Simulation summary

Task: estimate the a constant relaxation time in r2SCAN with spin-orbit coupling result for K2CuSb (space group Cmcm) (temperature: 300, doping: 18).
Answer: Seebeck coefficient with 10¹⁸ electrons per cm³ at 300 K from the bands alone -410 μV/K and Seebeck coefficient with 10¹⁸ holes per cm³ at 300 K from the bands alone 575 μV/K